Calculated properties

Y3Mg3PdPtCu [P-6]
functional: r2SCAN
principal component of the electric field gradient at the palladium site: 7.74 ×10²¹ V/m²
asymmetry parameter of the electric field gradient at Pd: 0.00
size of the Pd NMR quadrupolar coupling C_Q: 124 MHz
highest nuclear quadrupole resonance frequency of palladium: 37.1 MHz
principal component of the electric field gradient at the copper site: 0.56 ×10²¹ V/m²
asymmetry parameter of the electric field gradient at Cu: 0.00

Cr3Cl5F [Cmmm]
functional: r2SCAN+U+rVV10
electron DOS mass m_de: 13 mₑ
300 K effective density of conduction-band states N_C: 1.2e+21 cm⁻³
gap to the next-higher conduction band in the same spin channel: 0.00 eV
effective mass of holes: 12 mₑ
DOS effective mass m*_DOS (holes): 12 mₑ
300 K effective density of valence-band states N_V: 1e+21 cm⁻³

K2Ca(TeO3)2 [R-3m]
functional: HSE06
theoretical minimum vertical gap between the valence and conduction bands: 4.93 eV
theoretical band-gap energy (incl. SOC): 4.89 eV
theoretical direct gap E_g,dir with spin-orbit coupling included: 4.93 eV

cesium iron gallium sulfide (Cs2FeGaS4) [C2]
functional: r2SCAN+rVV10 shifted to the HSE06 gap
refractive index in the long-wavelength limit: 2.02
optical permittivity ε_opt: 4.10
refractive index at a wavelength of 589 nm: 2.12
static electronic birefringence: 0.179
Δn(589 nm): 0.232
Abbe value: 12

C10H7F3N2O2S [P-1]
functional: HSE06
theoretical band gap: 3.61 eV

EuCu2Sn2 intermetallic [C2/m]
functional: r2SCAN
size of the Cu NMR quadrupolar coupling C_Q: 10.2 MHz
highest nuclear quadrupole resonance frequency of copper: 5.60 MHz
principal component of the electric field gradient at the tin site: 18.2 ×10²¹ V/m²
asymmetry parameter of the electric field gradient at Sn: 0.88

TiNb3Ir4 [P4/mmm]
functional: r2SCAN
CIELAB lightness L*: 80
CIELAB red-green coordinate a*: -1
b*: -3
chroma C*: 3

RbYSeS [P6_3mc]
functional: r2SCAN+rVV10
principal component of the electric field gradient at the selenium site: 0.58 ×10²¹ V/m²
asymmetry parameter of the electric field gradient at Se: 0.00
principal component of the electric field gradient at the sulfur site: -0.50 ×10²¹ V/m²
asymmetry parameter of the electric field gradient at S: 0.00
size of the S NMR quadrupolar coupling C_Q: 0.846 MHz
highest nuclear quadrupole resonance frequency of sulfur: 0.423 MHz